Within binary-encounter-Bethe (BEB) theory on Hartree-Fock orbitals with an ωB97M-V threshold, gaseous MeCp (name: methylcyclopentadienyl radical) (remark: not checked against measurements; its ionization threshold is unsure) is found to have an electron-impact ionization rate coefficient (Maxwellian electrons, kT = 2 eV) of 5.6e-16 m³/s, an electron-impact ionization rate coefficient (Maxwellian electrons, kT = 3 eV) of 3.5e-15 m³/s, an electron-impact ionization rate coefficient (Maxwellian electrons, kT = 5 eV) of 1.9e-14 m³/s and an electron-impact ionization rate coefficient (Maxwellian electrons, kT = 10 eV) of 9.4e-14 m³/s.
The reaction OH* + aniline → NHPh* + H2O on low-cristobalite SiO2(101) carrying 4.9 single (non-geminal) silanols per nm² (surface cell area 1.63 nm², p = 10 Pa) was studied in transition-state theory on optB88-vdW//r2SCAN+rVV10 (remark: not checked against measurements), where its Arrhenius activation energy of desorption of the gaseous product (250 °C) equals 0.50 eV and its log10 of the rate constant of desorption of the gaseous product in s⁻¹ (250 °C) equals 11.3.
Within DFT (r2SCAN), fluorine substituting for oxygen in amorphous indium gallium zinc oxide (In:Ga:Zn = 5:1:3) (at the oxygen site bound to zinc at 1.91 and 1.98 Å and to indium at 2.16 and 2.23 Å prior to defect formation) (remark: a learned potential made the glass; not checked against measurements; one site in one model) is found to have a reaction energy of filling the O vacancy (negative if favourable) (from ½F2, charge 0 when empty and +1 when filled, Fermi level at the conduction band minimum) of -4.69 eV and a reaction energy of filling the O vacancy (negative if favourable) (from ½F2, charge +2 when empty and +1 when filled, Fermi level at the conduction band minimum) of -3.55 eV.
Within r2SCAN+rVV10, one CO molecule in hydrogenated amorphous carbon (a-C:H, 36 at.% H, C96H54 cell) (site of lowest insertion energy in one supercell, nearest atom of the unperturbed glass 2.3 Å from its center, tightest contact O–H 2.38 Å, thermal motion neglected) (remark: the glass is a bond-switching model; for the intact gas, which may also react with the glass) is found to have a Bader charge of the molecule of -0.06 e, a bond length in the molecule of 1.141 Å, a largest displacement of an atom of the glass of 0.18 Å and a strain energy of the glass of 0.02 eV.
Within ωB97M-V//ωB97X-D3(BJ), the reaction W(O)H(g) → WH(g) + O(g) (remark: not checked against measurements) is found to have a bond dissociation energy at 0 K of 7.10 eV.
the gas-phase reaction chd → cyclo[CH2CHCHCHCHCH] + H (chd: 1,3-cyclohexadiene) was studied in a collision-limit estimate on ωB97M(2)//PBE0-D3(BJ) with Lindemann falloff (remark: not checked against measurements), where its log10 of an upper bound on the rate constant in s⁻¹ (300 °C, in 100 Pa of N2) equals -12.3.
substitutional As on the Se site in freestanding 1T-ZrSe2 monolayer was studied in hybrid DFT (HSE06) (remark: such values missed their lab check), where its transition level above valence band (+1/-1) equals 0.33 eV, its transition level below conduction band (+1/-1) equals 0.87 eV and its transition level relative to the vacuum level (+1/-1) equals -5.84 eV.
Within DFT (r2SCAN), a Ga atom (bonded to 4 O; 3.85 Å from the defect) at an O vacancy (charge 0; the missing O was bonded to 1 Ga and 2 Zn; nearest metals Ga at 1.5 Å, Zn at 1.6 Å, Zn at 2.0 Å, Ga at 3.1 Å and Zn at 3.6 Å) in a-Ga-Zn-O (cation ratio Ga:Zn = 1:2) (remark: such values missed their lab check; a learned potential made the glass) is found to have a quadrupole coupling C_Q of ⁷¹Ga of 9.6 MHz and a field-gradient asymmetry η of 0.48.